r2SCAN ΔSCF on r2SCAN+rVV10 geometries predicts that a C atom (bonded to O and Ru, and to 2 Ru and Al of the surface; one of 3 alike) of intact adsorbed tricarbonyl(2,3-dimethylbutadiene)ruthenium on clean RuAl(110) slab (surface concentration Γ = 1.00 nm⁻²) (remark: its lab check passed, but had no case like this; at best metastable, as a reacted form is lower) has an EB(C 1s) (EF = 0, calibrated to one experimental line) of 285.37 eV.

r2SCAN+rVV10 predicts that a shorted capacitor of polar (Pca21) HfO2 (001) between N-ended NbN(111) electrodes (8 cation planes thick, rock-salt NbN strained to fit the film, abrupt single-domain model, polarization counted from cubic fluorite, planes counted from the interface that the polarization points away from) (remark: not checked against measurements; an electrode reconstructed) has a Fermi-level density of states of cation layer 1 of 0.0016 per eV per cation, a Fermi-level density of states of cation layer 2 of 0.00010 per eV per cation, a Fermi-level density of states of cation layer 3 of 8.3e-06 per eV per cation, a Fermi-level density of states of cation layer 4 of 1.2e-06 per eV per cation, a Fermi-level density of states of cation layer 5 of 7.3e-06 per eV per cation and a Fermi-level density of states of cation layer 6 of 7.2e-05 per eV per cation.

DFT-PBEsol gives GaN:Gd (16.7 cat%), layered hexagonal structure with the layers fixed flat (wz (0001) in-plane lattice, ε∥ = -1%, 1 SQS, Ga40Gd8N48) (remark: not checked against measurements) a cell parameter a of 3.260 Å and a c lattice parameter of 5.402 Å.

RPBE//r2SCAN+rVV10 predicts that the reaction Zn(CH3CN)* + CH3CN(g) → Zn(CH3CN)2* at a top Zn atom (originally bonded to 4 Cl) on delta-ZnCl2 (100) (1.82 nm² supercell) (remark: not checked against measurements; a state may be metastable) has a reaction energy for uptake of the ligand of 0.34 eV.